DFT results

Compound & Space group & Theory & Result \\
\hline
NaCoPO4 & P21/c & r2SCAN+U & elastic constant (C46) 0.1 GPa \\
Ba3Pt2As4 & C2/m & HSE & computed band gap 0.00 eV \\
AcK3Pu2Te6 & C2/m & r2SCAN+rVV10 & largest spin moment within a sphere 4.98 μB \\
CH2N4 & P1 & r2SCAN+rVV10 & nearest neighbours (H–N) 1.06 Å; nearest neighbours (C–H) 1.08 Å; nearest neighbours (N–N) 1.29 Å; nearest neighbours (C–N) 1.32 Å \\
C30H24N4 & P-1 & r2SCAN+rVV10 & energy above hull 177 meV/atom; cohesive energy 5.27 eV/atom; density 1.33 g/cm³ \\
BeBr6Mg2 & C2/c & r2SCAN+rVV10 & volume 29.5 Å³/atom \\
CaLa2Pt2 & P4/mbm & r²SCAN & elastic constant (C11) 77.9 GPa; elastic constant (C12) 64.9 GPa; elastic constant (C13) 58.4 GPa; elastic constant (C33) 107 GPa; elastic constant (C44) 18.6 GPa; elastic constant (C66) 24.1 GPa \\
Cs2H6NaRh & P-3m1 & r²SCAN & mean Bader charge (Cs) 0.80 e; mean Bader charge (Na) 0.82 e; mean Bader charge (Rh) 0.14 e; mean Bader charge (H) -0.43 e \\